First-principles data

The band of the Si-O stretch of OH bonded to Si (mixed with the motion of the slab's own bonds; the higher in wavenumber of 2 such; 2 modes per cell) at the reacting site before the step O-HfCl3* + N2H4 → O-HfCl2(NHNH2)* + HCl (earlier: HfCl4 binds at O-H and loses Cl as HCl) on (101)-oriented alpha-cristobalite SiO₂ with 4.9 Q3 Si-OH surface sites per nm² (simulation cell of 1.6 nm²) was studied in PBEsol (remark: such values missed their lab check in r2SCAN+rVV10), where its mean harmonic wavenumber weighted by IR intensity equals 970 cm^-1.